Calculated properties

When single Ga atom on suspended graphene with a hexavacancy (one C6 ring missing) whose 6 rim atoms are each saturated with one F is calculated with r2SCAN+rVV10 (remark: this method missed its lab check; a lower state that displaces an atom of the sheet isn't counted), the adsorption energy at the most stable site, relative to the isolated atom (positive = bound) is 0.93 eV, the relative energy of the deepest site (zero: Ga atom in its bulk) is 2.10 eV and the energy of the lowest-energy site referenced to the adatom on the pristine sheet is 0.05 eV.
We ran RPBE on r2SCAN+rVV10 geometries on a ferroelectric Pca2_1 HfO2(001) film sandwiched between W(110) electrodes under short-circuit conditions (8 cation planes thick, bcc W strained to fit the film, abrupt single-domain model, polarization counted from cubic fluorite, with 1/2 O added for each outermost cation at its top interface) (remark: not checked against measurements; such voltages were far off in lab checks, mostly with the wrong sign) and found that its Vbi at D = 0 (top electron barrier minus bottom) is -0.01 V.
We ran DFT (r2SCAN) on the (C_Al–Zn_Al) defect complex in sapphire (aluminium oxide) (most stable geometry for each charge state) (remark: its two charges lie on unlike sites or axes; not checked against measurements) and found that its (+/0) level relative to the valence band maximum is 0.50 eV, its d(ET − EV)/dp, +1/0 level is -1 meV/GPa and its d(EC − ET)/dp, +1/0 level is 51 meV/GPa.
We ran HSE06 on r2SCAN+rVV10 geometries on non-centrosymmetric orthorhombic Pca21 ZrO2 co-substituted with N on 1.56% of the anion positions and H on 1.56% of the anion positions (unclamped Zr32O62NH supercell, homogeneous polarization inversion via centrosymmetric Pbcm, O shifting across the cation planes) and found that its calculated bandgap energy (at the transition state) is 4.97 eV.
When gaseous WO(PH2)Cl3 is calculated with ωB97X-D3(BJ), the electric dipole moment is 0.60 D.
We ran r2SCAN on r2SCAN+rVV10 geometries on a surface O atom (bonded to 3 Hf, and to Ta of the adsorbate; 0.3 Å below the adsorbate-free surface's top heavy atom) beside the adsorbed product of the step Ta(NMe2)5 → Ta(NMe2)4* + NMe2* on bare m-HfO2(-111) surface (0.76 nm⁻² coverage) (remark: the product may have lower forms) and found that its Bader charge on O in the ground state is -1.37 e and its Bader charge on core-ionised O, counting the hole's positive charge is -0.84 e.
When palladium diffusion by exchange with a vacancy in dinickel silicide (Pnma) (substitutional on the Ni site, paired with a Ni vacancy, b < a < c setting, chemical potentials limited by the elemental phases or spontaneous vacancy formation, competing compounds neglected) is calculated with PBEsol on r2SCAN geometries (remark: the same calculation in r2SCAN missed its lab check; diffusion in real samples may be far faster), the activation energy of diffusion with equilibrium vacancies, Ni-rich is 2.51 eV and the activation energy of diffusion with equilibrium vacancies, Si-rich is 1.58 eV.
When solute Au atoms in rhodium monosilicide (Pnma) (chemical potentials bounded by the elemental phases or spontaneous vacancy formation, competing compounds not considered) is calculated with RPBE on r2SCAN geometries (remark: the same calculation in r2SCAN missed its lab check; this route is in doubt), the activation energy for Rh-vacancy-mediated diffusion at equilibrium under Rh-rich conditions, referenced to the most stable site is 5.33 eV and the equilibrium activation energy for diffusion by the Rh vacancy mechanism, relative to its most stable site (Si-rich limit) is 3.61 eV.
We ran r2SCAN+rVV10 on the reaction WCl4* → WCl3* + Cl* (further dissociation; following WCl5 → WCl4* + Cl*; the grafted W is bonded to four Co of the surface) on clean (0001) surface of Co (lateral cell area of 0.84 nm²) (remark: not checked against measurements) and found that its reaction energy ΔE is -0.10 eV and its reaction energy into the product at the optimal site identified is -0.21 eV.
We ran DFT (r2SCAN) on a Si dangling bond (backed by two Si and one O) with added Cl near the interface of HfSiO4 on Si(001) (0.7 Å into the Si from interface 1, the upper (001) face of Si against HfSiO4) (remark: one site in one model; the site was built around H, so may be tight; a lower structure may be missing; not checked against measurements) and found that its passivation reaction energy ΔEr (products minus reactants, Cl2 molecules as the atom reservoir, EF at mid-gap of Si) is -2.71 eV and its HCl passivation energy E_pass with 1/2 H2 evolved (EF = Ev + Eg/2 of Si, exothermic if negative) is -1.74 eV.
When the (Al_La–Hf_La) defect complex in hexagonal lanthanum(III) oxide (P-3m1) (C1 geometry, q = -1) is calculated with RPBE at r2SCAN's lattice, the interatomic distance d_Al–O from the defect Al, averaged over 4 adjacent O atoms is 1.806 Å.
We ran DFT (PBEsol) on the band of the wag of NH2 bonded to Al (mixed with the torsion of NH2 bonded to Al; 5 modes per cell) at the reacting site before the step N-H* + HfCl4 → N-HfCl3* + HCl on (10-10) face of AlN whose topmost Al atoms each carry one NH2 and whose topmost N atoms each carry one H (A_cell = 0.9 nm²) (remark: not checked against measurements; rough, from few k-points) and found that its IR intensity per cell summed over both in-plane directions is 99 km/mol.
We ran r2SCAN+rVV10 on MeOH adsorbed on bare tetragonal SrTiO3(001), SrO-ended (coverage 0.83 per nm², reacted: split into CH3O (on Sr) and H (on O), 1 O-H bond opened) (remark: not checked against measurements; the real surface's reconstruction is left out) and found that its adsorption energy of the reacted state relative to the gas-phase molecule (negative if exothermic) is -1.54 eV.
When the recoil ejection of F from the surface of initially bare Ge(100), with buckled dimers (p(2×2)), then modified (added HF: 3.1 per nm²) (kick along the outward normal to the F atom, which has 1 F-Ge bond to the surface and is outermost, 1.28 nm² cell at 0 K) is calculated with RPBE on r2SCAN geometries (remark: the same calculation in r2SCAN missed its lab check on differences between elements' cohesive energies), the energy required to fully detach neutral F without re-optimisation of any atomic positions is 4.65 eV.
When a free-standing (101) film of 6 cation layers cut from tetragonal (P42/nmc) Hf0.5Zr0.5O2 (indexed on a 3.6 × 3.6 × 5.2 Å cell, Hf and Zr in alternate planes, bare, doped with 2 Dy for Hf and 1 O vacancy per 45 Å² cell, dopants in the second cation layer) is calculated with one-shot HSE06 on r2SCAN+rVV10 orbitals and geometries (remark: not checked against measurements; the k-mesh can miss a band edge; 4f levels left out), the ionization potential (IP) at the face nearest the dopants is 6.77 eV, the ionization potential on the side away from the dopants is 7.89 eV, the EA (surface nearest the dopants) is 1.53 eV, the electron affinity (EA) at the face farther from the dopants is 2.64 eV and the calculated bandgap energy (counting any surface states) is 5.25 eV.
We ran hybrid DFT (HSE06) on the (B_Ga–V_Ga) defect complex in cubic gallium monoarsenide (charge 0, spin 3/2, about Cs symmetry, nucleus: As with 1 B at 2.16 Å and 3 Ga at 2.49 Å, 3.47 Å from the atom with the most spin) (remark: the ground state is unsure; the isotropic part lacks core polarization; in a test radical the isotropic part was over 25% off the all-electron value) and found that its Fermi contact hyperfine constant of ⁷⁵As is 24.2 MHz and its ⁷⁵As anisotropic HFCC (A∥ − A_iso)/2 is 5.57 MHz.
We ran r2SCAN with HSE06 band edges on a Zn_Pb center in orthorhombic lead zirconium oxide (Wyckoff site 4g, coordinated by 4 O atoms, average bond length 2.50 Å) (remark: may be too deep) and found that its E_ZPL (hole capture, initial charge -2) is 3.06 eV, its Franck–Condon relaxation energy on hole trapping by the -2 charge state is 1.63 eV, its average phonon energy ⟨ħω⟩ for hole trapping at a defect of charge -2 is 28 meV, its lower bound on the HR factor for hole capture at charge -2 is 57.5, its ΔEb (classical, nonradiative hole capture, q = -2) is 0.31 eV and its emission FWHM at 300 K for hole capture in charge state -2 is 0.72 eV.
When a single In adatom at a close-packed step on vicinal Mo(110) is calculated with transition-state theory on RPBE with r2SCAN+rVV10's prefactor (remark: the same calculation in r2SCAN+rVV10 missed its lab check on barriers), the rate constant k(25 °C) per path for descent of the step by hopping is 49000 s⁻¹, the rate constant k(100 °C) per path for descent of the step by hopping is 1.7e+06 s⁻¹, the rate constant k(250 °C) per path for descent of the step by hopping is 1e+08 s⁻¹ and the rate constant k(400 °C) per path for descent of the step by hopping is 9.6e+08 s⁻¹.
When hydrogen interstitial (H_i) in amorphous In-Si oxide with In:Si = 5:1 is calculated with hybrid DFT (HSE06) (remark: a learned potential made the glass; not checked against measurements; only 6 of 18 sites gave a value; in r2SCAN it would probably ionise first at some sites; a larger cell would probably lower r2SCAN's barrier at some sites), the inter-site standard deviation of the lowest single-step barrier, metal-bound H to hydroxyl, charge -1 is 0.42 eV.
We ran r2SCAN+rVV10 on a metal–ferroelectric–metal stack (P4mm PbZr0.5Ti0.5O3 (001) film, IrAl (001) electrodes with Ir termination, short-circuited) (16 cation planes thick, ending in (Zr,Ti)O2 below and PbO above, ordered alloy, CsCl-type IrAl strained to fit the film, abrupt single-domain model, polarized toward the top interface, at the interface that the polarization points away from) (remark: not checked against measurements; the electrode is strained by up to 5.7%) and found that its areal density of Ti(film)–Ir(electrode) contacts is 12.6 per nm², its smallest interatomic separation between film-side Ti and electrode-side Ir is 3.14 Å and its average Ti(film)–Ir(electrode) bond length is 3.14 Å.
When the etch step (*N)2SnF2 + HF(g) + H2O(g) → (*N)SnF3···*NH + H2O(g) (HF adding across the Sn-N back bond, with H2O as the proton's relay; once the site has reacted with 1 HF; Sn in place of the reacting Si atom; the site also has a dative bond to *NH2) on β-phase Si3N4 (0001) surface functionalized with NH2 at 6.0 groups/nm² and NH at 6.0 groups/nm² (1.50 nm² slab model) is calculated with transition-state theory on RPBE//r2SCAN+rVV10 (remark: r2SCAN+rVV10 missed its lab check on barriers; a proton is already shared or passed in the adsorbed state), the log10 k (k in s⁻¹, reaction from the adsorbed state, 25 °C) is -3.2, the log10 k (k in s⁻¹, reaction from the adsorbed state, 250 °C) is 3.0 and the log10 k (k in s⁻¹, reaction from the adsorbed state, 600 °C) is 6.3.
When gaseous WO(NH2) (name: amidooxotungsten) is calculated with binary-encounter-Bethe (BEB) theory on G0W0 levels//ωB97X-D3(BJ) (remark: not checked against measurements), the Maxwellian-averaged ionization rate coefficient at an electron temperature of 2 eV is 5.7e-16 m³/s, the Maxwellian-averaged ionization rate coefficient at an electron temperature of 3 eV is 3.6e-15 m³/s, the Maxwellian-averaged ionization rate coefficient at an electron temperature of 5 eV is 1.9e-14 m³/s and the Maxwellian-averaged ionization rate coefficient at an electron temperature of 10 eV is 8.1e-14 m³/s.
When a stack of MoSe2, MoSe2 and WSe2 (bottom to top) in AbA BcB AbA stacking (site letters run upward, cations lowercase and anions uppercase, layers constrained to equal in-plane lattice constants) is calculated with rev-vdW-DF2 (remark: not checked against measurements; sensitive to the choice of valence shells), the interlayer binding energy Eb per interface is 22.59 meV Å⁻².
When Hf–N bond breaking by HF2⁻(aq) in the HfF3-NH2 cluster model of an oxidized Hf nitride surface (3 extra explicit H2O, [etchant] = 1 M, incoming ligand coordinates to the metal first) is calculated with ωB97M-V/C-PCM//B3LYP-D4 (remark: this method missed its lab check; includes the metal's uptake of water; the metal may hold too few waters), the reactant-complex free energy at 25 °C, referenced to the free reactants is -191.4 kJ mol⁻¹, the ΔG at 25 °C from the separated reactants to the first transition state (Hf–F bond formation with hydrogen transfer) is -162.1 kJ mol⁻¹, the G(first intermediate) − G(separated reactants) at 25 °C (intermediate with the bond intact and a new non-water group on the metal) is -224.7 kJ mol⁻¹, the Gibbs free energy of TS2 (Hf–F bond formation) relative to the separated reactants at 25 °C is -193.1 kJ mol⁻¹, the relative free energy of the bond-intact second intermediate bearing a new non-aqua ligand on the metal (25 °C, sum of isolated reactants set to zero) is -260.2 kJ mol⁻¹ and the free energy of the third transition state (Hf-N bond breaking) with respect to the isolated reactants at 25 °C is -221.1 kJ mol⁻¹.